According to RPBE//rev-vdW-DF2, the reaction Al(Me-amd)(CH3)* → Al(Me-amd)* + CH3* on Al/Cu-terminated η2-CuAl(001) (axes b < c < a) (Me-amd: N,N'-dimethylacetamidinate) (remark: this method puts whole depositions too far uphill) has a reaction energy (each species adsorbed separately) of 0.85 eV.
At the optB88-vdW//rev-vdW-DF2 level, the elementary step CH3CH2I* → C2H5* + I* on the Rh(111) surface precovered by 2.5 Me-amd nm⁻² (1.57 nm² cell, Me-amd: N,N'-dimethylacetamidinate) (remark: not checked against measurements) shows a reaction energy (each species adsorbed separately) of -1.51 eV.
According to optB88-vdW//rev-vdW-DF2, the reaction NiCp(NO)* → Ni(Cp)* + NO* on Al-terminated NiAl(100) (remark: this method puts whole depositions too far uphill; an adsorbate's ring lies on the surface, and has nearly left its metal) has a reaction energy (each species adsorbed separately) of -1.60 eV.
According to rev-vdW-DF2, the dissociation of adsorbed CH2C(C)NH2 into adsorbed CHC(C)NH2 and H on the Co/Si-terminated CoSi2(110) surface (remark: not checked against measurements) has a reaction energy (each species adsorbed separately) of 0.10 eV.
According to r2SCAN+rVV10//rev-vdW-DF2, the reaction Al(dmap)I* → Al(dmap)* + I* on Al-terminated Ni2Al3(10-11) (dmap: 1-dimethylamino-2-propoxide) (remark: this method puts whole depositions too far uphill) has a reaction energy (each species adsorbed separately) of -0.08 eV.
According to rev-vdW-DF2, the surface reaction CCHCH2CHCCHCHC_ads → CCHCHCHCCHCHC_ads + H_ads on single-crystal Pt(111) (remark: not checked against measurements) has a reaction energy (each species adsorbed separately) of 0.18 eV.
According to rev-vdW-DF2, the step from cyclo[C(O)CCHCHCHCH]* and O* (initial state) to cyclo[C(O)CCCHCHCH]* and OH* (final state) on the Ir(100) facet (remark: not checked against measurements) has a reaction energy (each species adsorbed separately) of -0.09 eV.
According to rev-vdW-DF2, the reaction Hf(N(CH3)2)2(NH3)* → Hf(HN(CH3)2)(N(CH3)2)(NH2)* on Hf/N-terminated HfN(100) (remark: this method puts whole depositions too far uphill) has a reaction energy (each species adsorbed separately) of -0.02 eV.